Ni$_3$Pt/a-ZrO$_2$ / DFT-r2SCAN (remark: a learned potential made the glass; this method failed a lab check: effective work function on HfO₂) / Φ$_m$,eff 4.556 eV
crystalline IrPt/a-ZrO$_2$, interfacial oxygen 7 nm⁻² / DFT-r2SCAN (remark: a learned potential made the glass; this method failed its lab check) / Φ$_m$,eff 6.150 eV
crystalline Nb3Mo on amorphous HfSiO4 with 7 O/nm² between them / DFT-r2SCAN (remark: a learned potential made the glass; this method failed its lab check) / Φ$_m$,eff 4.400 eV
crystalline MoZrN$_2$/a-ZrO$_2$ / DFT-r2SCAN (remark: a learned potential made the glass; this method failed its lab check) / Φ$_m$,eff 3.673 eV
crystalline Rh$_3$Ti/a-Al$_2$O$_3$, interfacial oxygen 4.5 nm⁻² / DFT-r2SCAN (remark: a learned potential made the glass; this method failed its lab check) / Φ$_m$,eff 5.276 eV
Pd3Pt on amorphous Al2O3 / DFT-r2SCAN (remark: a learned potential made the glass; this method failed a lab check: effective work function on HfO₂) / Φ$_m$,eff 5.118 eV
crystalline VZrC$_2$/a-Al$_2$O$_3$, interfacial oxygen 7 nm⁻² / DFT-r2SCAN (remark: a learned potential made the glass; this method failed its lab check) / Φ$_m$,eff 4.421 eV
IrZn/a-HfO$_2$ / DFT-r2SCAN (remark: a learned potential made the glass; this method failed a lab check: effective work function on HfO₂) / Φ$_m$,eff 3.999 eV
crystalline WZrC$_2$/a-ZrO$_2$, interfacial oxygen 4.5 nm⁻² / DFT-r2SCAN (remark: a learned potential made the glass; this method failed its lab check) / Φ$_m$,eff 3.829 eV
Hf$_3$Cu/a-ZrO$_2$ / DFT-r2SCAN (remark: a learned potential made the glass; this method failed a lab check: effective work function on HfO₂) / Φ$_m$,eff 3.676 eV
AlMo/a-ZrO$_2$ / DFT-r2SCAN (remark: a learned potential made the glass; this method failed a lab check: effective work function on HfO₂) / Φ$_m$,eff 3.771 eV
WZr on amorphous SiO2 / DFT-r2SCAN (remark: a learned potential made the glass) / Φ$_m$,eff 3.724 eV / electrode work function (WF) after interface cleavage 3.307 eV / unrelaxed W$_{ad}$ 2.859 J/m^2